Ta2Nb3V2N7 [P3m1]; DFT-LDA (remark: doubtful: it includes the strain energy of another functional's geometry); E_form -1.52 eV per atom
ordered NaSn₀.₅Ge₀.₅F₂Br [Pm, monoclinic]; r2SCAN meta-GGA; E_form -2.14 eV per atom
Hf₄PtSe₆Te₄ [P3m1, trigonal]; r²SCAN+rVV10 (remark: doubtful: it includes the strain energy of another functional's geometry); E_form -1.14 eV per atom
ordered Sn₀.₅Ge₀.₅ [C2/m, monoclinic]; PBEsol+SOC (remark: doubtful: it includes the strain energy of another functional's geometry); E_form 0.08 eV per atom
SrCuInS3 [Cmcm]; PET-OMat-S (machine-learned potential); E_form -0.96 eV per atom
CsGaBiH [P3m1, trigonal]; DFT (PBEsol); E_form -0.28 eV per atom
Y2Zn6Ge3 [P-62m]; HSE06 hybrid DFT (remark: doubtful: it includes the strain energy of another functional's geometry); E_form -0.43 eV per atom
Ta₂Pd₄Au₃ [C2/m, monoclinic]; HSE06 hybrid DFT (remark: doubtful: it includes the strain energy of another functional's geometry); E_form -0.41 eV per atom
Y6MoO12 [R-3]; DFT (PBEsol); E_form -3.36 eV per atom
TiRu₄Ge₃ [Pmmm, orthorhombic]; mBEEF; E_form -0.55 eV per atom
CrMn3Ni2 [Amm2]; MACE-MPA-0 (machine-learned potential); E_form 0.04 eV per atom
Sr2Ag3ZnAl4 [P-4m2]; r2SCAN meta-GGA; E_form -0.26 eV per atom
Hf₂VS₆ [R-3, rhombohedral]; rVV10; E_form -1.40 eV per atom
PdNi₂InSb [P3m1, trigonal]; DFT (PBEsol); E_form -0.27 eV per atom
TaMo₄Se₁₀ [P1, triclinic], ultrathin sheet, thickness 1 layer; MS1 (remark: doubtful: it includes the strain energy of another functional's geometry); E_form -0.66 eV per atom
Ba₂AgO₄ [I4/mmm, tetragonal]; optB86b-vdW (remark: doubtful: it includes the strain energy of another functional's geometry); E_form -1.85 eV per atom
barium hexafluoronickelate(IV) (BaNiF₆) [R-3m, rhombohedral]; DFT (PBEsol); E_form -2.48 eV per atom
K₂SBrCl₅ [I4mm, tetragonal]; DFT (PBEsol); E_form -1.05 eV per atom
bismuth trifluoride (BiF₃) [Cmcm, orthorhombic]; DFT-LDA (remark: doubtful: it includes the strain energy of another functional's geometry); E_form -2.63 eV per atom; vs lab value: BiF3 (phase not stated): formation enthalpy = -900 kJ/mol, or -2.33 eV/atom (298 K)
In2Bi2S2SeTe3 [Imm2]; r2SCAN meta-GGA; E_form -0.17 eV per atom
In4SSeTe4 [Cm]; rVV10; E_form -0.31 eV per atom
ZrTeSe₄ [P2/m, monoclinic], ultrathin sheet, thickness 1 layer; SevenNet-0+D3(BJ) (machine-learned potential); E_form -0.59 eV per atom
Y3Cu2In3 [P-62m]; PET-OMat-S (machine-learned potential); E_form -0.43 eV per atom
U2Pt2In [P4/mbm]; PBEsol+D3(BJ)-ATM (remark: not the ground state); E_form -0.30 eV per atom
Cs2RbI3 [Immm]; SevenNet-0 (machine-learned potential); E_form -1.66 eV per atom
Nb₂RhAl₃ [P6₃/mmc, hexagonal]; DFT (PBEsol); E_form -0.60 eV per atom
LaSbP₂ [Cm, monoclinic]; r2SCAN meta-GGA; E_form -0.87 eV per atom
Bi5SbS4Te5 [Cm], sheet, 1 layer; r2SCAN meta-GGA (remark: doubtful: it includes the strain energy of another functional's geometry); E_form -0.24 eV per atom
NaLiScSbS4 [P2/m]; MACE-MPA-0+D3(BJ) (machine-learned potential); E_form -1.35 eV per atom
TiVNi₂Ge₄ [I4/mmm, tetragonal]; AM05 (remark: doubtful: it includes the strain energy of another functional's geometry); E_form -0.30 eV per atom
Nb₇WCo₁₆ [P-43m, cubic]; HSE06 hybrid DFT; E_form 0.44 eV per atom
MgScAu₂ [P6₃/mmc, hexagonal]; PET-OMAD-S (machine-learned potential); E_form -0.72 eV per atom